DFT results

At the r2SCAN+rVV10 level, orthorhombic CuN2AsF6 in P212121 (ISPIN = 1) shows a density of 3.42 g/cm³ and a cohesive energy of 3.89 eV/atom.
At the r2SCAN+rVV10 level, orthorhombic Al16In16MoSb31 in Cmm2 shows a density of 5.08 g/cm³, an energy above competing phases of 86 meV/atom, a cohesive energy of 3.18 eV/atom and a states at Fermi level of 0.00 per eV per atom.
According to r2SCAN+rVV10, Al2Ge5O13 in P-1 has a density of 5.69 g/cm³, an energy above competing phases of 21 meV/atom and a cohesive energy of 5.49 eV/atom.
According to r²SCAN, triclinic Sn11Ba9O30 in P1 has a volume of 14.1 Å³ per atom.
According to r²SCAN, monoclinic OsAc5S4 in C2/m has a density of 8.20 g/cm³, a cohesive energy of 5.56 eV/atom and a states at Fermi level of 0.55 per eV per atom.
According to r2SCAN+rVV10, rhombohedral CuRb5Sb2 in R-3m has a formation energy of -0.46 eV per atom.
At the r²SCAN level, hexagonal Zr35La in P-6m2 shows a volume of 23.4 Å³ per atom.
According to r²SCAN, cubic CaBaLiKH6 in F-43m has a volume of 15.0 Å³ per atom.
At the r2SCAN+rVV10 level, Sr2HgBi in P4/mmm shows a bulk modulus of 35 GPa.
According to r2SCAN+rVV10, triclinic V5CrF24 in P-1 has a calculated band gap of 0.49 eV.
At the PBEsol level, monoclinic Pt7IrRu8Sc15Si in Cm shows a density of 9.89 g/cm³, an energy above competing phases of 40 meV/atom and a states at Fermi level of 0.24 per eV per atom.
At the HSE06 level, orthorhombic PdK2Se2 in Immm shows a calculated least direct gap of 2.37 eV and a calculated band gap with spin-orbit coupling of 1.62 eV.